DFT-r2SCAN predicts that Zn3Al24O40 (space group Cm) (remark: the magnetic order is undecided) has a maximum atomic magnetic moment μ_max of 0.61 μ_B, a μ_0M_s of 0.04 T, a spin polarization ratio at the Fermi energy (absolute value) of 66 % and an energy of the lowest non-ferromagnetic order relative to the ferromagnetic state of 0.0 meV per magnetic atom.
r²SCAN+U predicts that YBiCr2O8 (space group F222) has a maximum atomic magnetic moment μ_max of 0.83 μ_B, a μ_0M_s of 0.14 T and an energy of the lowest non-ferromagnetic order relative to the ferromagnetic state of 7 meV per magnetic atom.
DFT-r2SCAN predicts that cesium manganese hydride (CsMnH3) (space group P63/mmc, no. 194) has a maximum atomic magnetic moment μ_max of 3.57 μ_B, a μ_0M_s of 0.00 T and an energy of the lowest non-ferromagnetic order relative to the ferromagnetic state of -66 meV per magnetic atom.
DFT-PBEsol gives Y8C3N (space group R-3m, no. 166) (remark: the magnetic order is undecided) a maximum atomic magnetic moment μ_max of 0.04 μ_B, a μ_0M_s of 0.06 T and a spin polarization ratio at the Fermi energy (absolute value) of 15 %.
DFT-r2SCAN gives Th6Mn23-type Fe23Lu6 a maximum atomic magnetic moment μ_max of 2.84 μ_B, a μ_0M_s of 1.49 T, a spin polarization ratio at the Fermi energy (absolute value) of 9 % and an energy of the lowest non-ferromagnetic order relative to the ferromagnetic state of 58 meV per magnetic atom.
DFT-r2SCAN predicts that NiAs-type VP (space group P63/mmc) has a maximum atomic magnetic moment μ_max of 1.14 μ_B, a μ_0M_s of 0.00 T, a spin polarization ratio at the Fermi energy (absolute value) of 0.00 % and an energy of the lowest non-ferromagnetic order relative to the ferromagnetic state of -61 meV per magnetic atom.
DFT-r2SCAN gives Sr7In3O2 (space group Cmmm) (remark: the magnetic order is undecided) a maximum atomic magnetic moment μ_max of 0.10 μ_B, a μ_0M_s of 0.01 T and a spin polarization ratio at the Fermi energy (absolute value) of 12 %.
DFT-r2SCAN predicts that TbNb2Fe9 intermetallic (space group R-3m, no. 166) (remark: 4f moments left out) has a maximum atomic magnetic moment μ_max of 2.69 μ_B, a μ_0M_s of 1.26 T, a spin polarization ratio at the Fermi energy (absolute value) of 10 % and an energy of the lowest non-ferromagnetic order relative to the ferromagnetic state of 33 meV per magnetic atom.
r²SCAN+U gives FeTiTaO6 (space group P42nm) a maximum atomic magnetic moment μ_max of 4.02 μ_B, a μ_0M_s of 0.00 T and an energy of the lowest non-ferromagnetic order relative to the ferromagnetic state of -7 meV per magnetic atom.
r²SCAN+U gives Mn2V3O8 (space group P4332) (remark: the magnetic order is undecided) a maximum atomic magnetic moment μ_max of 4.00 μ_B, a μ_0M_s of 1.00 T and an energy of the lowest non-ferromagnetic order relative to the ferromagnetic state of 0.0 meV per magnetic atom.
DFT-r2SCAN predicts that technetium germanide (Tc2Ge) (space group Pnma, no. 62) has a maximum atomic magnetic moment μ_max of 0.81 μ_B, a μ_0M_s of 0.00 T, a spin polarization ratio at the Fermi energy (absolute value) of 0.00 % and an energy of the lowest non-ferromagnetic order relative to the ferromagnetic state of -13 meV per magnetic atom.
DFT-HSE06 predicts that nickel cobalt oxide (Ni4CoO8) (space group C2/m, no. 12) has a maximum atomic magnetic moment μ_max of 1.69 μ_B and a μ_0M_s of 0.00 T.
r²SCAN+rVV10 predicts that CaLaMg intermetallic (space group P4/nmm, no. 129) (remark: the magnetic order is undecided) has a maximum atomic magnetic moment μ_max of 0.16 μ_B, a μ_0M_s of 0.00 T, a spin polarization ratio at the Fermi energy (absolute value) of 0.00 % and an energy of the lowest non-ferromagnetic order relative to the ferromagnetic state of 0.0 meV per magnetic atom.
DFT-r2SCAN gives cesium iridium oxide (Cs4IrO4) (space group C2/m, no. 12) a maximum atomic magnetic moment μ_max of 1.17 μ_B, a μ_0M_s of 0.00 T and an energy of the lowest non-ferromagnetic order relative to the ferromagnetic state of -5 meV per magnetic atom.
DFT-r2SCAN predicts that lutetium manganese gallium silicide (Lu3Mn3Ga2Si) (space group P-62m, no. 189) has a maximum atomic magnetic moment μ_max of 3.75 μ_B, a μ_0M_s of 0.00 T, a spin polarization ratio at the Fermi energy (absolute value) of 0.00 % and an energy of the lowest non-ferromagnetic order relative to the ferromagnetic state of -136 meV per magnetic atom.
DFT-r2SCAN predicts that copper tungsten oxide (Cu2WO5) (space group C2/m, no. 12) has a maximum atomic magnetic moment μ_max of 0.64 μ_B, a μ_0M_s of 0.00 T and an energy of the lowest non-ferromagnetic order relative to the ferromagnetic state of -13 meV per magnetic atom.
r²SCAN+U gives Fe3Ga2P4O16 (space group P-1, no. 2) (remark: the magnetic order is undecided) a maximum atomic magnetic moment μ_max of 3.40 μ_B, a μ_0M_s of 0.16 T and an energy of the lowest non-ferromagnetic order relative to the ferromagnetic state of -3 meV per magnetic atom.
r²SCAN+U+rVV10 predicts that Mg2MnF6 (space group P-31m) (remark: the magnetic order is undecided) has a maximum atomic magnetic moment μ_max of 4.31 μ_B, a μ_0M_s of 0.00 T and an energy of the lowest non-ferromagnetic order relative to the ferromagnetic state of 0.0 meV per magnetic atom.
DFT-HSE06 predicts that InCrF6 (space group R-3) (remark: the magnetic order is undecided) has a maximum atomic magnetic moment μ_max of 2.43 μ_B, a μ_0M_s of 0.31 T and an energy of the lowest non-ferromagnetic order relative to the ferromagnetic state of 0.0 meV per magnetic atom.
DFT-r2SCAN predicts that lithium tungsten oxide (Li7W5O16) (space group Cm, no. 8) (remark: the magnetic order is undecided) has a maximum atomic magnetic moment μ_max of 0.16 μ_B and a spin polarization ratio at the Fermi energy (absolute value) of 13 %.
r²SCAN+rVV10 predicts that CrSiS3 (space group R-3) has a maximum atomic magnetic moment μ_max of 2.75 μ_B, a μ_0M_s of 0.00 T and an energy of the lowest non-ferromagnetic order relative to the ferromagnetic state of -34 meV per magnetic atom.
r²SCAN+U predicts that aluminum chromium oxide (AlCrO3) (space group C2/c, no. 15) has a maximum atomic magnetic moment μ_max of 2.45 μ_B, a μ_0M_s of 0.00 T and an energy of the lowest non-ferromagnetic order relative to the ferromagnetic state of -7 meV per magnetic atom.
r²SCAN+U predicts that PbCr2TeO8 (space group Cmmm) has a maximum atomic magnetic moment μ_max of 2.44 μ_B, a μ_0M_s of 0.00 T and an energy of the lowest non-ferromagnetic order relative to the ferromagnetic state of -9 meV per magnetic atom.
r²SCAN+D4 predicts that ytterbium sulfide (YbS2) (space group Fddd, no. 70) (remark: the magnetic order is undecided) has a maximum atomic magnetic moment μ_max of 0.44 μ_B, a μ_0M_s of 0.09 T, a spin polarization ratio at the Fermi energy (absolute value) of 92 % and an energy of the lowest non-ferromagnetic order relative to the ferromagnetic state of 4 meV per magnetic atom.